Simulation summary

We ran LAK on r2SCAN geometries on a Zn atom (bonded to 5 O; 2.57 Å from the defect) at interstitial H (charge -1; as a hydroxyl; nearest metals Zn at 2.4 Å, Zn at 2.6 Å, In at 2.8 Å, Zn at 3.2 Å and In at 3.3 Å) in InGaZnO<sub>4</sub> in a low-density amorphous state at 5.53 g/cm³ (remark: such values missed their lab check; a learned potential made the glass; metals trap two of the electrons, and in HSE06 such forms are almost never as stable as charge +1) and found that its QCC C_Q for Zn-67 is 17.0 MHz.